Computed values

## HZO [Pc], pair made of a Sc-on-Hf substitution and a W-on-Hf substitution, an ordered alloy, in its lowest form at each charge
HSE06 hybrid DFT results
remark: the supercell may bias an open shell's anisotropy; not checked against measurements
change in formation energy at a hydrostatic volume change of -1.5% (charge -1, Fermi level at the valence band top): -39 meV
change in formation energy at a hydrostatic volume change of +1.5% (charge -1, Fermi level at the valence band top): 40 meV
change in formation energy at -2% biaxial strain in the (001) plane (charge -1, Fermi level at the valence band top): -120 meV
change in formation energy at +2% biaxial strain in the (001) plane (charge -1, Fermi level at the valence band top): 83 meV
change in formation energy at -1% strain under uniaxial stress along [100] (charge -1, Fermi level at the valence band top): -48 meV
change in formation energy at +1% strain under uniaxial stress along [100] (charge -1, Fermi level at the valence band top): 41 meV